Calculated properties

According to r2SCAN+rVV10, NaInSnBr4 [P2_1/m, no. 11] has a mean Bader charge (Na) of 0.86 e, a mean Bader charge (In) of 0.73 e, a mean Bader charge (Sn) of 1.15 e and a mean Bader charge (Br) of -0.69 e.
According to r2SCAN, K2PbHgO4 [P2/m, no. 10] has a mean Bader charge (K) of 0.83 e, a mean Bader charge (Pb) of 2.00 e, a mean Bader charge (Hg) of 0.97 e and a mean Bader charge (O) of -1.15 e.
According to r2SCAN, TiAu6Al [C2/m] has a mean Bader charge (Ti) of 1.59 e, a mean Bader charge (Au) of -0.55 e and a mean Bader charge (Al) of 1.73 e.
According to r2SCAN+U, Cs2NpO2(SO4)2 [P2_1/c, no. 14] has a mean Bader charge (Cs) of 0.93 e, a mean Bader charge (Np) of 2.95 e, a mean Bader charge (S) of 4.06 e and a mean Bader charge (O) of -1.29 e.
According to r2SCAN, GaTa(PO4)2(SO4) [Cc] has a mean Bader charge (Ga) of 2.20 e, a mean Bader charge (Ta) of 3.15 e, a mean Bader charge (P) of 3.92 e, a mean Bader charge (S) of 4.17 e and a mean Bader charge (O) of -1.45 e.
According to r2SCAN, La4SiO2 [Cmcm, no. 63] has a mean Bader charge (La) of 1.21 e, a mean Bader charge (Si) of -1.93 e and a mean Bader charge (O) of -1.45 e.
At the r2SCAN level, TaMn2 [Fd-3m] shows a mean Bader charge (Ta) of 0.71 e and a mean Bader charge (Mn) of -0.36 e.
At the r2SCAN+rVV10 level, PdPuCl6 [C2/m] shows a mean Bader charge (Pd) of 0.76 e, a mean Bader charge (Pu) of 2.20 e and a mean Bader charge (Cl) of -0.49 e.
According to r2SCAN, NbPdP [Pnma, no. 62] has a mean Bader charge (Nb) of 1.21 e, a mean Bader charge (Pd) of -0.36 e and a mean Bader charge (P) of -0.85 e.
According to r2SCAN+rVV10, PtSbTe [Pmn21] has a mean Bader charge (Pt) of -0.68 e, a mean Bader charge (Sb) of 0.63 e and a mean Bader charge (Te) of 0.05 e.
At the r2SCAN level, Ce3Ni4Si4 [Immm, no. 71] shows a mean Bader charge (Ce) of 1.50 e, a mean Bader charge (Ni) of -0.68 e and a mean Bader charge (Si) of -0.44 e.
At the r2SCAN level, LaHgO2Br [P2_1/m, no. 11] shows a mean Bader charge (La) of 2.17 e, a mean Bader charge (Hg) of 0.89 e, a mean Bader charge (O) of -1.18 e and a mean Bader charge (Br) of -0.70 e.